Calculated properties

According to a mean-field microkinetic model on RPBE//rev-vdW-DF2 (worse than guessing on published processes), thermally activated (plasma-free) ALD of Ti₅Si₃ on Ti₅Si₃(0001) exposing both Si and Ti, half-cycles in the order Ti(C₆H₆)₂, SiH₃CH₃ (doses: 10 Pa for 2 s then 100 Pa for 10 s, with 5 s purges) (remark: this model missed its lab check; growth from the precursor alone may be false; the model has no sink for the precursor's carbon, so any that stays limits growth; no growth of Ti5Si3, with solid SiC favoured; that may be false, as this functional puts deposition too far uphill) has a net GPC (Si, 300 °C) of 0.00 atoms/nm², a net GPC (Ti, 300 °C) of 0.00 atoms/nm², a net GPC (Si, 400 °C) of 0.00 atoms/nm² and a net GPC (Ti, 400 °C) of 0.00 atoms/nm².

At the level of a mean-field microkinetic model on r²SCAN+rVV10//rev-vdW-DF2 (worse than guessing on published processes), two-step thermal ALD of TiSi₂ (Ti(CH₃)Cl₃ → SiH₄) on the Si-terminated (021) face of C49-TiSi₂ (axis convention a < c < b) (doses: 10 Pa for 2 s then 100 Pa for 10 s, with 5 s purges) (remark: this model missed its lab check; the model has no sink for the precursor's carbon, so any that stays limits growth; no growth of TiSi2, with solid SiC favoured; that may be false, as this functional puts deposition too far uphill) shows a net GPC (Si, 400 °C) of 0.00 atoms/nm² and a net GPC (Ti, 400 °C) of 0.00 atoms/nm².

According to a mean-field microkinetic model on RPBE//rev-vdW-DF2 (worse than guessing on published processes), thermal ALD of TiSi on Si-terminated TiSi(210) (axes b < c < a) from Ti(CH3)2Cp2, then SiH3Cl (doses: 10 Pa for 2 s then 100 Pa for 10 s, with 5 s purges) (remark: this model missed its lab check; growth from the precursor alone may be false; the model has no sink for the precursor's carbon, so any that stays limits growth; no growth of TiSi; that may be false, as this functional puts deposition too far uphill) has a net GPC (Si, 100 °C) of 0.00 atoms/nm², a net GPC (Ti, 100 °C) of 0.00 atoms/nm², a net GPC (Si, 200 °C) of 0.00 atoms/nm², a net GPC (Ti, 200 °C) of 0.00 atoms/nm², a net GPC (Si, 300 °C) of 0.00 atoms/nm² and a net GPC (Ti, 300 °C) of 0.00 atoms/nm².